TASK gives the (10-10) surface of Pt5Al [P-62m] (8.3 Å film) a density of states within about 0.2 eV of the Fermi level of 1.005 states/eV per atom.
AM05 predicts that PdAu2Sn2Sb2 [C2/m, No. 12] (remark: doubtful: it includes the strain energy of another functional's geometry) has a formation energy of -0.16 eV/atom.
HSE gives Cs2CaH4 [I4/mmm] a mean electron effective mass of 0.61 m_e.
optPBE-vdW predicts that AgPtCu10 [I4/mmm, No. 139] has a calculated band gap of 0.00 eV.